DFT results

Q: What does LDA on PBEsol geometries give for randomly placed interstitial O atoms in Co2Si [Pnma] (3.1 per 100 lattice sites, begun with parallel moments) (remark: any ferromagnetism of this host is weak, and may not be real)?
A: The average local moment magnitude is 0.20 μB and the largest absolute magnetic moment on any atom is 0.78 μB.

Task: estimate the LDA on PBEsol geometries result for disorder due to antisite defects in OsAl [Pm-3m] (degree of long-range order 0.00 on a scale from 0 (random) to 1 (ordered), ferromagnetic initial guess) (remark: the lattice partly rebuilt itself on relaxing; a cell changed shape, which a film might not allow; relaxed without spin).
Answer: average local moment magnitude 0.00 μB and largest absolute magnetic moment on any atom 0.00 μB

Task: estimate the r2SCAN on PBEsol geometries result for randomly distributed substitutional Mn on Ru sites in Ru [P63/mmc] (3.1 for every 100 sites of the host lattice, starting from ferromagnetic order) (remark: some moments ended antiparallel, which may not be the lowest order; this functional tends to overestimate metals' moments).
Answer: average local moment magnitude 0.15 μB and largest absolute magnetic moment on any atom 2.91 μB

Task: estimate the LDA on PBEsol geometries result for disorder due to antisite defects in MoSi2 [I4/mmm] (degree of long-range order 0.90 on a scale from 0 (random) to 1 (ordered), ferromagnetic initial guess) (remark: relaxed without spin).
Answer: average local moment magnitude 0.00 μB and largest absolute magnetic moment on any atom 0.00 μB

Q: What does PBEsol give for disorder due to antisite defects in Al3Ti [I4/mmm] (D0₂₂, order parameter η = 0.00, η = 1 for full order and 0 for a random solution, moments initially aligned) (remark: a cell changed shape, which a film might not allow; relaxed without spin)?
A: The average local moment magnitude is 0.00 μB and the largest absolute magnetic moment on any atom is 0.00 μB.

Q: What does PBEsol give for randomly distributed substitutional Nb on Al sites in NiAl [Pm-3m] (24% of Al sites or 11.8 defects per 100 total sites, initial magnetic moments parallel)?
A: The average local moment magnitude is 0.00 μB and the largest absolute magnetic moment on any atom is 0.08 μB.